First-principles data

α-cristobalite SiO₂(101) terminated by 4.9 non-geminal single silanol groups per nm², reaction O-GeMe3* + O3 → O-GeMe2(OOOMe)* (oxidant's insertion; following O-H* + GeMe4 → O-GeMe3* + CH4; the grafted Ge is bonded to one O of the surface), A = 1.63 nm² per surface cell by HSE06-D3(BJ)//r2SCAN+rVV10 (remark: not checked against measurements) → reactant adsorption energy (negative if bound) -0.19 eV, reaction energy ΔE, separated reactants → product -2.42 eV, product energy referenced to the separated reactants, at the energetically preferred site found -2.79 eV